DFT results

[transition-state theory on optB88-vdW//r2SCAN+rVV10] bare TiN(100) slab, MoCl5 adsorbed on a full inhibitor layer of CF3C2H4SH (bound by CF3C2H4SH → C3H4SF3* + ½ H2; 5.6 per nm²), less one molecule per cell,, cell footprint 1.78 nm² (remark: not checked against measurements; its electronic state is in doubt; with estimated vibrations): base-10 logarithm of the rate constant for desorption of the intact molecule in s⁻¹ at 250 °C = 12.2
[transition-state theory on optB88-vdW//r2SCAN+rVV10] bare Ru(0001) surface, triethylaluminium adsorbed on a full inhibitor layer of butanethiol (bound by BuSH → C4H9S* + ½ H2; 5.7 per nm²), cell footprint 1.57 nm² (remark: not checked against measurements; with estimated vibrations): base-10 logarithm of the rate constant for desorption of the intact molecule in s⁻¹ at 150 °C = 10.5, base-10 logarithm of the rate constant for desorption of the intact molecule in s⁻¹ at 250 °C = 11.8, base-10 logarithm of the rate constant for desorption of the intact molecule in s⁻¹ at 350 °C = 12.7
[transition-state theory on optB88-vdW//r2SCAN+rVV10] bare W(110), bis(ethylcyclopentadienyl)ruthenium adsorbed on a full inhibitor layer of butanethiol (bound by BuSH → C4H9S* + ½ H2; 6.1 per nm²), 1.48 nm² cell (remark: not checked against measurements; with estimated vibrations): base-10 logarithm of the rate constant for desorption of the intact molecule in s⁻¹ at 150 °C = 12.3
[transition-state theory on ωB97M-V//r2SCAN+rVV10] α-cristobalite SiO2(101) slab with 4.9 Si-H terminations per nm² of surface, Mo(CO)6 adsorbed, cell footprint 1.63 nm² (remark: not checked against measurements): base-10 logarithm of the rate constant for desorption of the intact molecule in s⁻¹ at 150 °C = 12.5
[transition-state theory on optB88-vdW//r2SCAN+rVV10] amorphous HfO2 with 6.7 OH/nm², tetrakis(dimethylamido)hafnium adsorbed on a full inhibitor layer of 1-octanethiol (bound by OctSH + OH* → C8H17S* + H2O; 4.2 per nm²), cell footprint 1.19 nm² (remark: not checked against measurements; one patch of a glass that a learned potential made; with estimated vibrations): base-10 logarithm of the rate constant for desorption of the intact molecule in s⁻¹ at 150 °C = 9.7, base-10 logarithm of the rate constant for desorption of the intact molecule in s⁻¹ at 250 °C = 11.5, base-10 logarithm of the rate constant for desorption of the intact molecule in s⁻¹ at 350 °C = 12.7
[transition-state theory on optB88-vdW//r2SCAN+rVV10] bare Cu(111), (cyclopentadienyl)trimethoxohafnium adsorbed on a full inhibitor layer of aniline (bound by aniline → C6H6N* + ½ H2; 5.4 per nm²), less one molecule per cell,, 1.48 nm² cell (remark: not checked against measurements; with estimated vibrations): base-10 logarithm of the rate constant for desorption of the intact molecule in s⁻¹ at 150 °C = 10.9, base-10 logarithm of the rate constant for desorption of the intact molecule in s⁻¹ at 250 °C = 12.3